Calculated properties

the reaction CH3CH2OH* → CH2CH2OH* + H* on Rh(111) precovered with 3.0 CH2CHCH2 per nm² (1.01 nm² cell) was studied in r2SCAN+rVV10//rev-vdW-DF2 (remark: not checked against measurements; the slab's lower magnetic state isn't used), where its reaction energy (each species adsorbed separately) equals 0.06 eV.

An ordered monolayer of the phosphonic acid C12H24F3O3P (R-PO(OH)2 → RPO3H* + ½ H2, R = 12,12,12-trifluorododecyl) on bare Cu(100) (4.51 molecules per nm², 2 per cell) was studied in rev-vdW-DF2, where its number of gauche bonds in the tails equals 0 per cell, its mean number of bonds to the surface equals 3.5 per molecule and its mean bond length from the molecule's O to the surface's Cu equals 2.17 Å.

The etch step (*Si)(*SiH)Si(OH)2 + HF(g) → (*Si)SiF(OH)2 + *SiH2 (HF breaking the Si-Si chain bond; once the site has reacted with 1 H2O) on Si(110), with one H on each top Si atom (1.25 nm² cell) was studied in HSE06-D3(BJ)//r2SCAN+rVV10 (remark: not checked against measurements), where its adsorption energy before reaction (negative if bound) equals -0.53 eV, its reaction energy (from the separated reactants to the product) equals -0.46 eV and its reaction energy (from the separated reactants to the product, at the best site found) equals -0.71 eV.

Within r2SCAN ΔSCF, an O atom (of a hydroxyl; neighbours In at 2.16 Å (which has 6 O), In at 2.22 Å (5 O), Zn at 2.28 Å (5 O); H at 0.964 Å; 0.96 Å from the defect) at interstitial H (charge +1; as a hydroxyl; nearest metals In at 2.7 Å, In at 2.8 Å, Zn at 2.8 Å, Zn at 2.8 Å and Ga at 3.1 Å) in a-In–Ga–Zn–O with cation ratio In:Ga:Zn = 2:1:3 (remark: a learned potential made the glass; includes a lasting rearrangement of the glass; without the cell's charged background, about 0.2 eV higher per unit of positive charge) is found to have a core-level O 1s binding-energy shift (relative to its element's mean in the defect-free film) of 1.25 eV.

the short-circuited W(110)/Pca2_1-Hf0.5Zr0.5O2(001)/W(110) heterostructure (8 cation planes thick, ordered alloy, bcc W strained to fit the film, abrupt single-domain model, polarization counted from cubic fluorite, with Ti in place of all the outermost cations at its top interface, at the top electrode) was studied in LDA on r2SCAN+rVV10 geometries (remark: the same calculation in r2SCAN+rVV10 missed its lab check; includes any change in the interface's bonding), where its change in the electron barrier on polarization switching (pointing away from the electrode minus toward it) equals -0.31 eV.

O3 on the As-dimer-terminated GaAs(100)-(2×2) surface with one H on each dimer (adsorbed without dissociation, 0.78/nm²) was studied in RPBE-D3//r2SCAN+rVV10 (remark: not checked against measurements; at best metastable, as a reacted form is lower in r2SCAN+rVV10; a bond of the surface opens), where its adsorption energy (negative if bound) equals -1.90 eV.

Within DFT (r2SCAN), interstitial N next to interstitial N in wurtzite GaN (P63mc) (charge +1, C1 symmetry, local vibrational mode: the 4th highest of 7) (remark: may lie within the host's longitudinal optical band) is found to have an isotope shift of the harmonic wavenumber (¹⁵N in place of ¹⁴N at both of the defect's N) of -4.9 cm-1 and an isotope shift of the harmonic wavenumber (¹⁵N in place of ¹⁴N at an N 1.40 Å from the defect's N) of -13.8 cm-1.

A Ga atom (bonded to 5 O; 3.61 Å from the defect) at interstitial H (charge +1; as a hydroxyl; nearest metals Ga at 2.5 Å, In at 2.7 Å, In at 2.7 Å, Ga at 2.8 Å and In at 3.1 Å) in amorphous indium gallium oxide with an atomic In:Ga ratio of 1:1 was studied in LAK on r2SCAN geometries (remark: such values missed their lab check; a learned potential made the glass; the sign means little, as η is near 1), where its quadrupole coupling C_Q of ⁷¹Ga equals -14.2 MHz.